Computed values

polar orthorhombic (Pca21) Hf0.5Zr0.5O2 with Al on 6.25% of the cation sites and compensating vacancies on 1.56% of the O sites, (001) film at -2% biaxial strain, one quasi-random Hf15Zr15Al2O63 cell by DFT-LDA (remark: not checked against measurements) => a 5.075 Å, lattice parameter b 4.878 Å, unit-cell edge c 5.071 Å